First-principles data

We ran MS-PBEl on Au3Y2Si in Pmm2, no. 25 (+1.5% biaxial strain in the (100) plane, other dimensions held) and found that its theoretical band gap Eg is 0.00 eV.